Simulation summary

compound, system, theory, remark, "co-adsorption energy of both molecules before reaction, negative if bound [eV]", E(separated products) − E(separated reactants) [eV], "energy of reaction from isolated reactants to adsorbed products, before any product desorbs [eV]", energy change on desorption of both gaseous reaction products [eV]
α-cristobalite SiO2(101) with single silanols (one OH per surface Si) at 4.9 per nm², "reaction O-H* + SiMe3(NMe2) + NH3 → O-SiMe3* + HNMe2 + NH3 (first ligand exchange), 1.63 nm² cell", ωB97M-V//r2SCAN+rVV10 with a CCSD(T) cluster correction, not checked against measurements, -1.54, -0.93, -2.13, 1.19